AlN(0001), with three F for every four top Al atoms, surface Al atom (bonded to F and 3 N; 1.7 Å below the adsorbate-free surface's top heavy atom; one of 2 alike) beside reacted InMe3 (split into C2H6In (on Al and F) and CH3 (on Al)), coverage 1.00 per nm² / r2SCAN ΔSCF on r2SCAN+rVV10 geometries (remark: its lab check passed, but had no case like this; the slab has an unscreened polarization field; the slab's own field lowers the top's lines by roughly 0.55 eV against the substrate's; its calibration, in a metal, may not carry over; other products may be lower) / binding energy E$_b$ of the aluminum 2p3/2 level with respect to the vacuum level of the surface without adsorbates (calibrated to one measured line) 79.53 eV
amorphous SiO2 with 4.1 OH per nm², band of the rock of CH2 bonded to C and N (mixed with the rock of CH3 bonded to C; one mode per cell) at the reacting site after the step O-H* + (O)2Hf(NEtMe)2* → (O)3Hf(NEtMe)* + HNEtMe (earlier: Hf(NEtMe)4 binds at O-H and loses NEtMe as HNEtMe, then the grafted group loses NEtMe as HNEtMe to another O-H), 1.5 nm² cell / DFT-PBEsol (remark: not checked against measurements; one small patch, and a learned potential made the glass; the product may have lower forms; rough, from few k-points) / integrated IR absorption intensity per cell, summed over both in-plane polarisations 1.6 km/mol
bare W(100), one impact of a neutral 25 eV He atom, incident along the normal, on a line that passes 0.55 Å from W at the top and 1.49 Å from W 1.5 Å below the top, slab at 0 K / RPBE molecular dynamics (remark: not checked against measurements; the slab relaxed to another structure in this functional; one trajectory, not a mean) / kinetic energy E$_k$ of He after scattering from the surface 22.19 eV / He energy retention on reflection 88.8 %
4H-silicon carbide, Si-site vanadium complexed with interstitial H, 4H polytype, charge -1, nearly C3v symmetry, local vibrational mode: the 2nd highest of 3 / DFT-r2SCAN / harmonic wavenumber 1250 cm-1
aqueous cleavage of the Si-N bond of Si(SiH3)(NH2)2-NHSiH3 (a cluster model of silicon-rich nitride) by HF with H3O⁺, explicit solvation by 3 extra waters, 1 molar etchant in preassociated form, associative channel / LC-ωPBE-D3(BJ)/SMD//B3LYP-D4 (remark: this method missed its lab check) / ΔG‡(TS1) vs. separated reactants (Si–O formation, 25 °C) -22.1 kJ/mol / free-energy difference at 25 °C (first intermediate, an adduct, minus separated reactants) -41.3 kJ/mol / ΔG of TS3 vs. separated reactants (Si-F bond forming, 2 H transfers, 25 °C) -45.0 kJ/mol
monoclinic HfO2 (P21/c), Si on Hf's site next to Si on Hf's site, charge -1, spin 1/2, about C1 symmetry, nucleus: Si with 4 O at 1.66 to 1.72 Å, part of the defect, 3.97 Å from the atom with the most spin / DFT-HSE06 (remark: this charge is never the stable one; the isotropic part lacks core polarization) / ²⁹Si A-tensor principal component of least magnitude -4.00 MHz / ²⁹Si principal hyperfine coupling constant (intermediate in magnitude) -4.68 MHz / largest-magnitude principal value of the ²⁹Si hyperfine tensor -4.93 MHz
amorphous Ta$_2$O$_5$ with 4.7 OH groups/nm², Ta atom (in C12H29N3Ta; bonded to 3 N, and to 2 O of the surface) of the adsorbed product of the step O-H* + Ta(NtBu)(NEt2)3 → O-Ta(NtBu)(NEt2)2* + HNEt2, surface coverage 0.79 nm⁻² / HSE06 ΔSCF on r2SCAN+rVV10 geometries (remark: not checked against measurements; one small patch, and a learned potential made the glass; the surface is metastable, as it has a lower form; the product may have lower forms; less sure for a transition metal in a compound) / core-level Ta 4f7/2 binding-energy shift (relative to Ta bonded to 4 N in gaseous Ta(NtBu)(NEt2)3) -0.48 eV
gallium nitride (GaN), P–F defect pair (P$_\text{N}$–F$_\text{i}$), charge -1, Cs symmetry, local vibrational mode: the 7th highest of 9, in a phonon gap / DFT-r2SCAN (remark: the structure may be metastable in r2SCAN) / mode kinetic energy fraction on the defect F 0.63 / fraction of the mode's kinetic energy on one N atom 2.33 Å from the defect F atom 0.07 / fraction of the mode's kinetic energy on one N atom 2.34 Å from the defect F atom 0.06 / fraction of the mode's kinetic energy on one N atom 2.40 Å from the defect F atom 0.03 / vibration angle of the defect's F atom with respect to the c-axis 88 degrees
reaction AlH2(Me-amd)* → AlH2* + Me-amd* on Al-terminated Ni2Al3(10-11), Me-amd: N,N'-dimethylacetamidinate / optB88-vdW//rev-vdW-DF2 (remark: the same calculation in rev-vdW-DF2 missed its lab check; the barrier may be far too high, as the path may not begin at the reactant's lowest pose; no saddle, as the path falls straight to the products) / E$_a$ along the proposed path (from the adsorbed reactant) 0.63 eV / peak energy of the proposed reaction pathway with respect to the gaseous reactant -2.38 eV
Al$_3$Ru$_2$ (I4/mmm), interstitial P (P$_\text{i}$) diffusion, slowest axis ∥ [001] / r2SCAN + harmonic transition-state theory (remark: not checked against measurements; most of the impurity would be trapped at vacancies, so a measured diffusivity would be lower) / log₁₀[D(100 °C)/(m² s⁻¹)] -37.9 / log₁₀[D(400 °C)/(m² s⁻¹)] -23.4 / log₁₀[D(800 °C)/(m² s⁻¹)] -16.8 / apparent activation energy of the diffusion coefficient at 400 °C 2.40 eV / log₁₀[D₀/(m² s⁻¹)] at 400 °C -5.5
amorphous 4:1:1 indium-gallium-zinc oxide, O atom (bonded to 4 In; 2.92 Å from the defect) at an O vacancy with one H 2.5 Å away (charge -1; as H on metal; the missing O was bonded to 4 In; the metals nearest to the vacant site are In at 1.9 Å, In at 2.0 Å, In at 2.0 Å, In at 2.4 Å and In at 3.7 Å) / DFT-r2SCAN (remark: such values missed their lab check; a learned potential made the glass; the structure isn't a minimum in HSE06; it may ionize in a larger cell; metals trap two of the electrons, and in HSE06 such forms are almost never as stable as charge +1; includes a lasting rearrangement of the glass) / nuclear quadrupole coupling constant C_Q of ¹⁷O 2.45 MHz / EFG tensor asymmetry 0.52
a layer of atomic O on the Sc-terminated ScSi(010) surface, axes c < a < b, 10.3 O atoms/nm² / r2SCAN+rVV10 on rescaled rev-vdW-DF2 geometries (remark: the same calculation in rev-vdW-DF2 missed its lab check on pure metals; metastable, as a structure with a displaced host atom lies lower) / layer adsorption energy per O atom, referenced to H$_2$O(g) minus H$_2$(g), exothermic negative -1.78 eV
OH adsorbed on hydroxylated MgO(111), with 13.1 bridging OH per nm², not dissociated, surface concentration 1.09E14 cm-2 / r2SCAN+rVV10 (remark: the gap nearly closes, so it's sensitive to the cell and method) / adsorbate net charge from Bader analysis -0.57 e / vacuum-level change caused by the adsorbate 1.34 eV / unsigned net spin moment of the adsorbate by Hirshfeld population analysis 0.31 μ_B
hydroxylated monoclinic ZrO$_2$($\bar{1}$11) slab carrying 4.5 bridging OH groups per square nanometer, band of the bend of OH bonded to Hf and two Zr (the higher in wavenumber of 2 such; one mode per cell) at the reacting site after the step O-HfCl3* + H2O → O-HfCl2(OH)* + HCl (earlier: HfCl4 binds at O-H and loses Cl as HCl), 1.3 nm² per periodic cell / DFT-PBEsol (remark: not checked against measurements; the product may have lower forms; rough, from few k-points) / integrated IR absorption intensity per cell, summed over both in-plane polarisations 200 km/mol
MoO(OH)Cl$_2$* + H* → MoOCl$_2$* + H$_2$O* on Si-terminated Mo$_5$Si$_3$(110) / harmonic transition-state theory on RPBE//rev-vdW-DF2 (remark: close to its periodic image, so may depend on the cell's size; the barrier may be far too high, as the path may not begin at the reactant's lowest pose; only an estimate, as no saddle converged) / log10 k$_b$ (s⁻¹ per site, unit coverages) at 300 °C 4.2
a-In-Zn-O (cation ratio In:Zn = 5:1), O atom (bonded to 4 In; 2.68 Å from the defect) at an O vacancy holding one H (charge +1; as H on metal; the missing O was bonded to 4 In; nearest metals In at 2.1 Å, In at 2.2 Å, In at 2.2 Å, In at 2.4 Å and In at 3.8 Å) / DFT-r2SCAN (remark: such values missed their lab check; a learned potential made the glass; includes a lasting rearrangement of the glass) / nuclear quadrupole coupling constant C_Q of ¹⁷O 2.68 MHz / EFG tensor asymmetry 0.52
a-Ga-Zn-O (Ga:Zn = 5:1) containing an F_i defect / DFT-r2SCAN (remark: a learned potential made the glass; not checked against measurements; a lower hop is often missed; one hop doesn't show how mobile it is) / site-to-site standard deviation of the lowest single-hop migration barrier of F in charge state -1 0.36 eV
gaseous tBuCHO, name: 2,2-dimethylpropanal / G0W0@ωB97X-D3(BJ)//ωB97X-D3(BJ) / binding energy of the occupied level numbered 7 from the HOMO, degenerate sets counted once 15.2 eV / binding energy of the occupied level numbered 8 from the HOMO, degenerate sets counted once 15.7 eV / binding energy of the occupied level numbered 9 from the HOMO, degenerate sets counted once 16.0 eV / binding energy of the occupied level numbered 10 from the HOMO, degenerate sets counted once 16.5 eV / binding energy of the occupied level numbered 11 from the HOMO, degenerate sets counted once 18.3 eV
short-circuited W(110)/ZrO$_2$(001)/W(110) capacitor with a polar Pca2_1 film, 8 cation planes thick, bcc W strained to fit the film, abrupt single-domain model, polarization counted from cubic fluorite, with 1/2 O added and 1/2 H added for each outermost cation at its top interface, polarized toward the top interface / PBEsol on r2SCAN+rVV10 geometries (remark: not checked against measurements; includes any change in the interface's reconstruction) / uncorrected OH incorporation energy at the interface, relative to the stoichiometric interface and to O$_2$ and H$_2$ at 0 K -4.27 eV per OH added
amorphous 1:4:1 indium-gallium-zinc oxide, Ga atom (bonded to 4 O; 3.75 Å from the defect) at interstitial H (charge +1; as a hydroxyl; nearest metals Ga at 2.4 Å, Zn at 2.5 Å, In at 2.6 Å, In at 2.8 Å and Zn at 3.4 Å) / LAK on r2SCAN geometries (remark: such values missed their lab check; a learned potential made the glass; the sign means little, as η is near 1) / quadrupole interaction constant C_Q of the ⁷¹Ga nucleus -16.8 MHz
one S atom on free-standing monolayer 1H-WS2 with two S vacancies, one in each face and as close as they can be / rev-vdW-DF2 on r2SCAN+rVV10 geometries (remark: r2SCAN+rVV10 missed the one such barrier measured; bonds of the sheet break open; changing places with one of the sheet's atoms may be far easier; partly strain, at r2SCAN+rVV10's lattice constant) / ΔE from the free atom to the saddle point for through-sheet diffusion -2.48 eV / energy at the transition state for passing through, with respect to adsorption on the pristine sheet -0.50 eV
amorphous 2:1:2 indium-gallium-zinc oxide, O atom (bonded to 3 In; 1.47 Å from the defect) at interstitial H (charge +1; as a hydroxyl; nearest metals In at 2.6 Å, In at 2.7 Å, Ga at 2.7 Å, In at 2.8 Å and In at 3.0 Å) / HSE06 on r2SCAN geometries (remark: such values missed their lab check; a learned potential made the glass) / nuclear quadrupole coupling constant C_Q of ¹⁷O 2.79 MHz
clean Ge(001)-2x1, reaction In(CH3)3(g) → In(CH3)2* + CH3* (dissociative adsorption; the two halves go to the two atoms of one dimer) at whichever two nearby dimer atoms give the lowest path (bare Ge and bare Ge), in-plane supercell area 2.56 nm² / r2SCAN+rVV10 / ΔZPE of reaction (separated reactants → product) 0.08 eV
ditantalum nitride (Ta$_2$N) (P$\bar{3}$m1), self-supporting film (orientation (0001), thickness 1.47 nm), conduction along [11$\bar{2}$0] at 300 K, partitioned by atomic-sphere projection weights, slab of 9 atomic layers cleaved to leave Ta 1.26 Å above the underlying N plane on each face / DFT-r2SCAN / relative contribution of atomic layer 1 from the top (tantalum) to the ballistic conductance 15.0 % / relative contribution of atomic layer 2 from the top (nitrogen) to the ballistic conductance 2.1 % / relative contribution of atomic layer 3 from the top (tantalum) to the ballistic conductance 15.7 % / relative contribution of atomic layer 4 from the top (tantalum) to the ballistic conductance 16.2 % / relative contribution of atomic layer 5 from the top (nitrogen) to the ballistic conductance 1.8 %
beta-silicon nitride (P6$_3$/m), B–C defect pair (B$_\text{Si}$–C$_\text{Si}$), total spin moment of 1 μB in the 0 charge state and 0 μB in the -1 charge state, with a metastable structure in the 0 charge state / DFT-HSE06 (remark: the pair isn't bound at some charges; such values missed their lab check) / effective phonon energy ħΩ in charge state 0, along the 0/-1 configuration coordinate 59 meV / relaxation energy in charge state -1, from the equilibrium geometry of charge state 0 0.89 eV / Huang–Rhys S of the final charge state -1 after a vertical transition at the geometry of charge state 0 11 / effective phonon energy ħΩ in charge state -1, along the 0/-1 configuration coordinate 71 meV / spectral width of the emission at T = 0 K (e⁻ capture, initial q = 0) 0.66 eV
Al atom occupying an Ta site in amorphous Ta$_{50}$C$_{25}$N$_{25}$, avg. over sites / RPBE on r2SCAN geometries (remark: not checked against measurements; a learned potential made the glass; some hops end in hardly any well; only 1 site gave a value; sites were chosen for an easy hop of the host's atom) / difference in vacancy-mediated diffusion activation energy from Ta self-diffusion, taken as barrier difference less vacancy binding energy -1.76 eV
bare Ru(0001), surface Ru atom (bonded to 9 Ru, and to 2 C of the adsorbate; 0.1 Å above the adsorbate-free surface's top heavy atom; one of 2 alike) beside intact adsorbed ZrCp(NMe2)3, coverage 0.99 per nm² / r2SCAN ΔSCF on r2SCAN+rVV10 geometries (remark: its lab check passed, but had no case like this; partly dissociated, with a bond stretched by over 18%) / Ru 3d5/2 binding energy (referenced to the Fermi level, calibrated to one measured line) 279.70 eV / Ru 3d5/2 core-level shift with respect to the substrate line -0.30 eV / initial-state term of ΔE$_B$(Ru 3d5/2) relative to the substrate line -0.35 eV / core-hole screening contribution to the Ru 3d5/2 BE shift relative to the substrate signal 0.05 eV
reactant complex of the gas-phase protolysis Si(CH3)3(N(CH3)2) + CH3C(O)OH → Si(CH3)3(OC(CH3)(O)) + HN(CH3)2, singlet spin state / ωB97X-D3(BJ) / distance between the H and N atoms that become bonded in the reaction 1.69 angstrom / Mayer bond index of the H-N bond that the reaction creates 0.13
Si(100)-(2×1), with one Br on each dimer atom, one impact of a neutral 75 eV Ar atom, incident along the normal, aimed at a point 0.1 Å from the highest atom, which is Br, on a line that passes 0.10 Å from Br 2.1 Å above the top and 0.70 Å from Si at the top, slab at 0 K, depths below the host's highest atom, negative above it / r2SCAN molecular dynamics (remark: one trajectory, not a mean) / distance from the impinging particle to its closest neighbor after 0.7 fs of simulation time 3.88 angstrom / distance from the impinging particle to its closest neighbor after 4.1 fs of simulation time 3.23 angstrom / distance from the impinging particle to its closest neighbor after 7.5 fs of simulation time 2.58 angstrom / distance from the impinging particle to its closest neighbor after 11 fs of simulation time 1.94 angstrom / distance from the impinging particle to its closest neighbor after 14.8 fs of simulation time 1.34 angstrom / distance from the impinging particle to its closest neighbor after 16.6 fs of simulation time 1.24 angstrom
O dangling bond backed by one Si near the amorphous SiO$_2$/monolayer MoS$_2$ interface, 0.5 Å into the a-SiO$_2$ from interface 1 / r2SCAN+rVV10 (remark: one site in one model; a metastable level in HSE06; includes a wider rearrangement of the stack; the same calculation in HSE06 missed its lab check) / (+1/0) charge transition level above the VBM of monolayer MoS$_2$ 0.80 eV / (0/-1) charge transition level above the VBM of monolayer MoS$_2$ 0.65 eV
a-Ga-Zn-O (cation ratio Ga:Zn = 2:1), Ga atom (bonded to 4 O; 3.00 Å from the defect) at an O vacancy holding two H (charge 0; as two H on metals; the missing O was bonded to 2 Ga and 1 Zn; nearest metals Ga at 1.7 Å, Zn at 1.8 Å, Ga at 2.1 Å, Ga at 3.0 Å and Ga at 3.3 Å) / LAK on r2SCAN geometries (remark: such values missed their lab check; a learned potential made the glass) / quadrupole interaction constant C_Q of the ⁷¹Ga nucleus 13.3 MHz
reactant complex of the gas-phase abstraction Ir(MeCp)(chd) + Cl → Ir(cyclo[CH2CHCHCHCHCH])(MeCp) + HCl, doublet; chd: 1,3-cyclohexadiene / PBE0-D3(BJ)//ωB97X-D3(BJ) (remark: not checked against measurements) / enthalpy relative to the separated reactants at 298 K -158.1 kJ/mol